DFT (PBEsol) gives Ni substituting for Ga in α-Ga2O3 (space group R-3c) (1 in 28) (remark: doubtful) a computed maximum gap around the Fermi energy of 0.911 eV. Measurements on undoped Ga2O3 (α, corundum, R-3c) find a band gap of 5.1 eV.